First-principles data

Formula & Symmetry & Case & Method & Remark & Result & experiment \\
\hline
sphalerite-type CdSe & - & +0.8% biaxial strain parallel to (001) & HSE06@PBE & - & theoretical band gap 1.32 eV & unstrained CdSe (sphalerite, F-43m): band gap = 1.7 eV (300 K, direct) \\
diamond (C) & - & (001) plane strained biaxially by +2%, remaining dimensions unchanged & GGA-PBEsol & - & mean distance to the nearest neighbour 1.561 Å; shortest distance from C to its first shell of neighbours 1.561 Å; longest distance from C to its first shell of neighbours 1.561 Å & - \\
Al2ScN3 & #119 & - & GGA-PBEsol & - & formation energy -1.49 eV per atom & - \\
ordered ScSb0.25P0.75 & #221 & - & LAK & doubtful: it includes the strain energy of another functional's geometry & formation energy -1.29 eV per atom & - \\